With DFT (PBEsol), we obtain for a slab model of the (110) surface of francium thallium chloride (FrTlCl3) (about 8 Å thick, with Br for the outermost Cl) an ionization energy of 6.4 eV.
With HISS, we obtain for a neutral Hf vacancy defect (Vac_Hf) in a sheet of Hf2 S2 Se4 Zr1 (27-atom cell) (remark: doubtful: the cell, or its vacuum, may be too small for this result) an ionization energy of 6.8 eV.
With DFT (PBEsol), we obtain for the (101) surface of Rb2TiCl4Br2 (I4/mmm) (11.7 Å film) an ionization energy of 6.4 eV.
Calculations on the (110) surface of Al2SiTe (I-42d) (6.3 Å film) with r²SCAN+SOC yield an ionization energy of 5.2 eV.
Calculations on a (100) slab of strontium oxide (SrO3) (Aea2, no. 41) (14.7 Å film) with r²SCAN+D3(BJ) yield an ionization energy of 4.3 eV.
Calculations on an ultrathin sheet of P1 S3 Zn1 (P-1, no. 2) (2 layers) with r²SCAN+D3(BJ) yield an ionization energy of 6.6 eV.
Calculations on the (100) surface of KNa2P (Pmmn) (14.7 Å film) with r2SCAN meta-GGA yield an ionization energy of 3.2 eV.
With r²SCAN+D3(BJ), we obtain for a sheet of Hf3S2Se2Te2 (C2) (1 layer) an ionization energy of 5.6 eV.
With vdW-DF2, we obtain for a (110) slab of strontium calcium sulfide (Sr3CaS4) (P4/mmm, no. 123) (14.7 Å film) an ionization energy of 5.0 eV.
With DFT (PBEsol), we obtain for a (11-20) slab of sodium thallium chromium chloride (NaTl2CrCl6) (P-3m1, no. 164) (10.3 Å film) an ionization energy of 6.0 eV.
With r2SCAN meta-GGA, we obtain for a (11-20) slab of Cd4 Hg1 S1 Te4 (R3m, no. 160) (6.8 Å film) an ionization energy of 5.5 eV.
Calculations on a (100) slab of Ba1 La1 N1 O1 (Pca21, no. 29) (11.1 Å film) with TASK yield an ionization energy of 1.3 eV.